1. monoclinic KSbO2 (space group C2/c, No. 15): GGA-PBEsol V/N 19 Å3/atom
2. cubic Zr3TaC4 (space group Pm-3m, No. 221): PET-OMat-S (machine-learned potential) V/N 13 Å3/atom
3. NaSnHBr2 (space group P4/mmm): PET-MAD-S 1.6 (machine-learned potential) V/N 27 Å3/atom
4. Mg4Fe2O7 (space group Cmce): PBE+U V/N 11 Å3/atom